r2SCAN+rVV10 predicts that anatase TiO2 with 2 In for Ti and 2 F for O in 8 formula units (lowest arrangement found, stress-free, space group P-421m, the ideal anatase cell's axes a ≤ b) (remark: not checked against measurements) has an a-axis lattice constant of 3.808 angstrom, a b-axis length of 3.808 angstrom, a c of 10.199 angstrom and a formula-unit volume of 36.98 Å^3. r2SCAN+rVV10 predicts that rutile-structured TiO2 with 2 bismuth substituted for titanium and 1 missing oxygen atom per 16 formula units (lowest arrangement found, stress-free, space group Cm, the ideal rutile cell's axes a ≤ b) (remark: not checked against measurements; the rutile cell can't hold a distortion that may lower it) has an a-axis lattice constant of 4.624 angstrom, a b-axis length of 4.624 angstrom, a c of 3.032 angstrom, a formula-unit volume of 32.41 Å^3 and a largest deviation of α, β or γ from 90° of 0.3 °. DFT (r2SCAN) gives indium-doped AlN, hexagonal BN-like polymorph with planarity enforced, 16.7% cation-site doping (clamped to the wurtzite phase's (0001) plane at +1% biaxial strain, one quasi-random Al40In8N48 cell) (remark: not checked against measurements) an a-axis lattice constant of 3.209 angstrom and a lattice parameter c of 4.605 angstrom. DFT (LDA) gives cubic rocksalt (B1) AlN with magnesium and tantalum substituting 25% and 12.5% of the cations, respectively (stress-free, one quasi-random Al30Mg12Ta6N48 cell) (remark: not checked against measurements) an a-axis lattice constant of 4.140 angstrom. DFT (LDA) predicts that Pb-doped anatase TiO2 with 2 Pb substituting for Ti and 2 oxygen vacancies per 8 formula units (lowest arrangement found, stress-free, space group P-1, the ideal anatase cell's axes a ≤ b) (remark: not checked against measurements; the anatase cell is probably only metastable) has an a-axis lattice constant of 3.639 angstrom, a b-axis length of 3.886 angstrom, a c of 10.794 angstrom, a formula-unit volume of 37.78 Å^3 and a largest deviation of α, β or γ from 90° of 6.8 °. DFT (r2SCAN) gives gallium-doped Al0.75Sc0.25N, hexagonal BN-like polymorph with planarity enforced, 8.33% cation-site doping (clamped to the wurtzite phase's (0001) plane at -2% biaxial strain, one quasi-random Al32Sc12Ga4N48 cell) (remark: not checked against measurements) an a-axis lattice constant of 3.162 angstrom and a lattice parameter c of 4.657 angstrom. DFT (LDA) predicts that rutile TiO2 with 1 In for Ti and 1 P for Ti in 8 formula units (lowest arrangement found, stress-free, space group Cm, the ideal rutile cell's axes a ≤ b) (remark: not checked against measurements) has an a-axis lattice constant of 4.575 angstrom, a b-axis length of 4.575 angstrom, a c of 2.927 angstrom, a formula-unit volume of 30.61 Å^3 and a largest deviation of α, β or γ from 90° of 1.9 °. r2SCAN+rVV10 gives cubic zinc-blende AlN with 16.7% of the cations substituted by Ca and 8.33% by V (stress-free, one quasi-random Al36Ca8V4N48 cell) (remark: not checked against measurements) an a-axis lattice constant of 4.511 angstrom.